crystal; space group; system; functional; remark; equilibrium activation energy Q for diffusion via Mo vacancies in the Mo-rich limit, measured from its lowest-energy site [eV]; equilibrium activation energy for diffusion by the Mo vacancy mechanism, relative to its most stable site (P-rich limit) [eV]
molybdenum monophosphide; P-6m2; Ni in solid solution, chemical potentials bounded by the elemental phases or spontaneous vacancy formation, competing compounds not considered; optB86b-vdW on r²SCAN geometries; the same calculation in r2SCAN missed its lab check; 6.25; 4.44